First-principles data

(021)-oriented CaPt₃O₆ surface (space group Cmmm) by r2SCAN -> surface energy per unit area 1.18 J m-2
(131)-oriented Ba₅SrO₆ surface (space group C2/m) by r2SCAN -> surface energy per unit area 0.41 J m-2
(111)-oriented Fe₅Pt₄Au surface (space group P4/m) by r2SCAN -> surface energy per unit area 2.07 J m-2
Ag31CuS16 (space group Amm2), (001) surface by r2SCAN -> surface energy per unit area 0.28 J m-2
(111)-oriented K₃NaSn₂Se surface (space group Fd3̄m) by r²SCAN+rVV10 (remark: may be polar) -> surface energy per unit area 0.34 J m-2
(112̄0)-oriented Ga₁₂Al₁₁ReN₂₄ surface (space group R3) by r2SCAN -> surface energy per unit area 1.97 J m-2
(0001)-oriented GaAsO₃ surface (space group R3̄) by r²SCAN+rVV10 -> surface energy per unit area 0.13 J m-2
(101)-oriented Ag₂CdGeSe₄ surface (space group I4̄) by r²SCAN+rVV10 -> surface energy per unit area 0.42 J m-2